Simulation summary

* InSb2Zn2 [P-3m1, No. 164]: HSEsol+SOC density of states within about 0.2 eV of the Fermi energy 0.290 states/eV per atom
* AuIn3 [Fm-3m, No. 225]: WC E_form 0.01 eV atom⁻¹
* CaWO4 [I41/a], Te substituting for Ca, 1 in 8: HISS theoretical max. energy gap near E_F 3.246 eV, theoretical gap between the highest occupied and lowest unoccupied levels 2.390 eV
* Ta5Sb4 [I4/m], neutral Ta vacancy (13-fold site), 27-atom cell, Sb-rich: r2SCAN+SOC (remark: doubtful: it includes the strain energy of another functional's geometry) formation enthalpy 1.41 eV
* O6RuSrTe [P312, No. 149]: r²SCAN maximum local spin moment 1.300 Bohr magnetons
* GaIrZr4 [I422, No. 97]: GGA-PBEsol elastic stiffness coefficient c33 173.1 GPa, elastic stiffness coefficient c44 51.27 GPa, Hill-averaged Poisson ratio 0.367, longitudinal wave velocity of the polycrystalline aggregate 4.596 km/s, shear sound speed (polycrystalline) 2.106 km/s, Debye temperature from elastic wave velocities 262.8 K
* ClLiO2 [P42/ncm, No. 138], 2D sheet, 3-layer slab: r²SCAN conduction-band effective mass 0.84 m_e
* Mo4SSe5Te2 [P3m1, No. 156], neutral molybdenum vacancy (VMo) (site 4 of 4), simulation box of 36 atoms: rev-vdW-DF2 (remark: doubtful) total magnetization of the cell 0.244 Bohr magnetons, maximum local spin moment 0.044 Bohr magnetons